First-principles data

[optB88-vdW] caesium in Im-3m, #229 (remark: from a calculation that gave no moduli): elastic constant C11 = 2.5 GPa, elastic constant C12 = 2.2 GPa, elastic constant C13 = 2.2 GPa, elastic constant C33 = 2.5 GPa [experimental value: C11 2.47 GPa (bcc), C12 2.06 GPa (cubic, single crystal, 78 K)]
[r2SCAN + spin-orbit coupling] La12Co6Ga in Im-3, #204: magnetic anisotropy constant = 0.049 MJ/m³, magnetic anisotropy energy = 0.027 meV per magnetic atom